Computed values

| Compound | System | Functional | Remark | Change in transition-state energy from the clean surface, with both energies relative to the gas [eV] |
|---|---|---|---|---|
| the reaction CH3CH2I* → CH3CHI* + H* on Ir(111) precovered with 1.9 (Cp) per nm² | 1.61 nm² cell | rev-vdW-DF2 | this method missed its lab check on clean surfaces' barriers; the layer has a lower arrangement that the search missed; the clean surface's cell may differ in width; further bonds break past the saddle | 0.46 |
| NH3* → NH2* + H* on Ru(10-15) at a DMBD precoverage of 1.2 nm⁻² | 1.69 nm² cell, dmbd: 2,3-dimethylbutadiene | optB88-vdW//rev-vdW-DF2 | the same calculation in rev-vdW-DF2 missed its lab check on clean surfaces' barriers; the clean surface's cell may differ in width | 0.03 |
| reaction Rh(EtCp)(cod)* → Rh(cyclo[CH2CH2CHCHCH2CHCHCH])(EtCp)* + H* on Rh(211) precovered with 7.9 NH per nm² | 1.78 nm² cell, cod: 1,5-cyclooctadiene | optB88-vdW//rev-vdW-DF2 | the same calculation in rev-vdW-DF2 missed its lab check on clean surfaces' barriers; it binds differently on the clean surface | 2.55 |
| bond scission in CH3OH* to give CH3* and OH* on Mo(321) with a pre-existing C6H6 adlayer of density 1.2 nm⁻² | 1.67 nm² cell | rev-vdW-DF2 | this method missed its lab check on clean surfaces' barriers; the clean surface's cell may differ in width | 0.06 |